According to hybrid DFT (HSE06), CsYO2 in P63/mmc has a net magnetization of 0.0 μB per atom.
At the r2SCAN+rVV10 level, K2BaSnTe4 in I-42m shows a CBM effective mass of 0.41 m_e.
According to hybrid DFT (HSE06), hexagonal CaMg₂Bi₂ in P6₃/mmc has a computed minimum direct band gap of 0.80 eV.
At the DFT (r2SCAN) level, trigonal Lu₃YMg₂B₄ in P3̄m1 shows a cell volume per atom of 17 Å³/atom.
At the PET-OMAD, anharmonic (SCPH), on a structure that the potential relaxed and DFT didn't level, orthorhombic NaCuTe in Pnma (temperature: 600) shows a lowest static phonon frequency in the supercell at 600 K (SCPH, machine-learned potential) of 24 cm-1, a static frequency of the softest cell-doubling mode at 600 K (SCPH, machine-learned potential) of 24 cm-1, a static SCPH frequency of the lowest zone-center optical mode at 600 K using an MLIP of 31 cm-1, a SCPH anharmonicity score at 600 K computed with a machine-learned interatomic potential of 0.51, a SCPH atomic volume at 600 K using a machine learning interatomic potential of 22.33 Å³/atom and a SCPH phonon free energy at 600 K using a machine learning interatomic potential of -208.0 meV atom⁻¹.
According to r2SCAN+D4, orthorhombic LuOI in Pmmn (remark: without LO-TO splitting) has an ω_max(Γ) of 538 cm-1.
According to r2SCAN+D4, tetragonal ordered Ga₀.₅Al₀.₅Cl₂ in P4/nbm has a cell volume per atom of 27 Å³/atom.
According to isotropic Eliashberg theory in PBEsol, perovskite CaNbO₃ has a Tc (isotropic Migdal–Eliashberg) of 0.1 K.
According to DFT (r2SCAN), rhombohedral NaPF₆ in R3̄m has an ε_inf of 1.86, a min. optical phonon freq. of -56 cm-1 and a wavenumber of the highest vibrational mode at the Brillouin zone center with TO–LO splitting of 926 cm-1.
At the DFT (PBE) level, trigonal Y₂AgI₂ in P3̄m1 (wavelength: 1550, thickness: 10) shows a b* of 14, a C* value in CIELAB colour space of 14, an α_sol (flat surface) of 69 %, a luminous transmittance in daylight (10 nm film) of 62 %, a spectral bandwidth of optical hyperbolicity of 0.15 eV and a reflectance contrast between polarisations at 1550 nm of 30 points.
At the DFT (r2SCAN) level, hexagonal Na₆CdTe₄ in P6₃mc shows an ε_inf of 4.61.
At the DFT (r2SCAN) level, tetragonal LuAlF₆ in P4₂/mcm shows a crystal density of 6.02 g/cm^3, a ΔE vs. competing phases of 75 meV atom⁻¹ and a cohesive energy Ec of 5.70 eV atom⁻¹.